Computed values

formula  system  functional  r_N–O (bond cleaved in the reaction) [Å]  Mayer bond order (MBO) of the N–O bond cleaved during the reaction  r(Ir–O) for the bond made in the reaction [Å]  Mayer bond order of the Ir–O bond formed in the reaction
first-order saddle point of the gas-phase OAT reaction Ir(CH2CHCH2)(CO)2 + N2O -> IrO(CH2CHCH2)(CO)2 + N2  singlet path, step 2 of 2  ωB97X-D3(BJ)  1.63  0.55  2.26  0.50